{"formula": "tetragonal Ni₂VGa", "sg": "I4/mmm", "xc": "r2SCAN", "absorption of a small sphere in water (400 to 700 nm) [μm²/μm³]": 9.4, "absorption of a small sphere in water (700 to 1350 nm) [μm²/μm³]": 5.5}
{"formula": "hexagonal Sc₃Zr₃MnAs₂", "sg": "P6̄2m", "xc": "r2SCAN", "absorption of a small sphere in water (400 to 700 nm) [μm²/μm³]": 16, "absorption of a small sphere in water (700 to 1350 nm) [μm²/μm³]": 5.2}
{"formula": "trigonal Li₃ErSb₂", "sg": "P3̄m1", "xc": "r2SCAN", "absorption of a small sphere in water (400 to 700 nm) [μm²/μm³]": 9.9, "absorption of a small sphere in water (700 to 1350 nm) [μm²/μm³]": 1.2}
{"formula": "La2Pt2GeAs", "sg": "P-6m2", "xc": "r2SCAN", "absorption of a small sphere in water (400 to 700 nm) [μm²/μm³]": 17, "absorption of a small sphere in water (700 to 1350 nm) [μm²/μm³]": 7.2}
{"formula": "trigonal Pb₂As₂Po₅", "sg": "P3̄m1", "xc": "r2SCAN+rVV10", "absorption of a small sphere in water (400 to 700 nm) [μm²/μm³]": 6.7, "absorption of a small sphere in water (700 to 1350 nm) [μm²/μm³]": 1.0}
{"formula": "RuRh5Pd2", "sg": "I4/mmm", "xc": "r2SCAN", "absorption of a small sphere in water (400 to 700 nm) [μm²/μm³]": 6.8, "absorption of a small sphere in water (700 to 1350 nm) [μm²/μm³]": 1.3}
{"formula": "hexagonal Zr₂Ni₃Ga", "sg": "P6₃/mmc", "xc": "r2SCAN", "absorption of a small sphere in water (400 to 700 nm) [μm²/μm³]": 13, "absorption of a small sphere in water (700 to 1350 nm) [μm²/μm³]": 3.9}
{"formula": "tetragonal VNiZn₂", "sg": "P4/mmm", "xc": "r2SCAN", "absorption of a small sphere in water (400 to 700 nm) [μm²/μm³]": 11, "absorption of a small sphere in water (700 to 1350 nm) [μm²/μm³]": 4.1}
{"formula": "Ti3TaTe8", "sg": "R-3m", "xc": "r2SCAN+rVV10", "absorption of a small sphere in water (400 to 700 nm) [μm²/μm³]": 13, "absorption of a small sphere in water (700 to 1350 nm) [μm²/μm³]": 9.3}
{"formula": "orthorhombic TiTa₂Pt", "sg": "Ama2", "xc": "r2SCAN", "absorption of a small sphere in water (400 to 700 nm) [μm²/μm³]": 11, "absorption of a small sphere in water (700 to 1350 nm) [μm²/μm³]": 2.8}
{"formula": "hexagonal SrMg₃Rh₂", "sg": "P6/mmm", "xc": "r2SCAN", "absorption of a small sphere in water (400 to 700 nm) [μm²/μm³]": 23, "absorption of a small sphere in water (700 to 1350 nm) [μm²/μm³]": 6.8}
{"formula": "trigonal Rh₂PtIn₃", "sg": "P3̄m1", "xc": "r2SCAN", "absorption of a small sphere in water (400 to 700 nm) [μm²/μm³]": 20, "absorption of a small sphere in water (700 to 1350 nm) [μm²/μm³]": 9.0}
{"formula": "tetragonal ScRuGa₅", "sg": "P4/mmm", "xc": "r2SCAN", "absorption of a small sphere in water (400 to 700 nm) [μm²/μm³]": 14, "absorption of a small sphere in water (700 to 1350 nm) [μm²/μm³]": 5.9}
{"formula": "tetragonal Ba₂AgZn₃In₄", "sg": "P4̄m2", "xc": "r2SCAN", "absorption of a small sphere in water (400 to 700 nm) [μm²/μm³]": 19, "absorption of a small sphere in water (700 to 1350 nm) [μm²/μm³]": 6.0}
{"formula": "orthorhombic ScZr₅Rh₆", "sg": "Cmmm", "xc": "r2SCAN", "absorption of a small sphere in water (400 to 700 nm) [μm²/μm³]": 18, "absorption of a small sphere in water (700 to 1350 nm) [μm²/μm³]": 6.7}
{"formula": "orthorhombic Mg₂Ni₂Zn", "sg": "Immm", "xc": "r2SCAN", "absorption of a small sphere in water (400 to 700 nm) [μm²/μm³]": 18, "absorption of a small sphere in water (700 to 1350 nm) [μm²/μm³]": 5.5}
{"formula": "tetragonal La₅AgAu₄", "sg": "P4/mmm", "xc": "r2SCAN", "absorption of a small sphere in water (400 to 700 nm) [μm²/μm³]": 33, "absorption of a small sphere in water (700 to 1350 nm) [μm²/μm³]": 7.2}
{"formula": "orthorhombic Mg₃Pd₄Pt₃P₂", "sg": "Cmmm", "xc": "r2SCAN", "absorption of a small sphere in water (400 to 700 nm) [μm²/μm³]": 18, "absorption of a small sphere in water (700 to 1350 nm) [μm²/μm³]": 4.7}
{"formula": "NbPd4In", "sg": "C2/m", "xc": "r2SCAN", "absorption of a small sphere in water (400 to 700 nm) [μm²/μm³]": 11, "absorption of a small sphere in water (700 to 1350 nm) [μm²/μm³]": 5.0}
{"formula": "hexagonal Mg₂CuAl₃", "sg": "P6₃/mmc", "xc": "r2SCAN", "absorption of a small sphere in water (400 to 700 nm) [μm²/μm³]": 7.1, "absorption of a small sphere in water (700 to 1350 nm) [μm²/μm³]": 2.2}
{"formula": "orthorhombic PbCl₃", "sg": "Pmmn", "xc": "r2SCAN+rVV10", "absorption of a small sphere in water (400 to 700 nm) [μm²/μm³]": 27, "absorption of a small sphere in water (700 to 1350 nm) [μm²/μm³]": 0.64}
{"formula": "rhombohedral Y₂GeSe", "sg": "R3̄m", "xc": "r2SCAN+rVV10", "absorption of a small sphere in water (400 to 700 nm) [μm²/μm³]": 15, "absorption of a small sphere in water (700 to 1350 nm) [μm²/μm³]": 6.3}
{"formula": "orthorhombic Mg₃Rh₅Si₆", "sg": "Pmmn", "xc": "r2SCAN", "absorption of a small sphere in water (400 to 700 nm) [μm²/μm³]": 18, "absorption of a small sphere in water (700 to 1350 nm) [μm²/μm³]": 5.0}
{"formula": "orthorhombic La₂PtSn₄", "sg": "Amm2", "xc": "r2SCAN", "absorption of a small sphere in water (400 to 700 nm) [μm²/μm³]": 14, "absorption of a small sphere in water (700 to 1350 nm) [μm²/μm³]": 5.6}